DFT results

At the HSE06 ΔSCF on r²SCAN+rVV10 geometries level, a surface Y atom (bonded to 3 O and 3 F; 1.3 Å below the surface's top heavy atom) of fluorinated bixbyite Y2O3(111), with 3.1 bridging F per nm² (remark: its lab check passed, but had no case like this; less sure for a transition metal in a compound) shows a ΔBE(Y 3d5/2) vs. the substrate peak of 1.16 eV.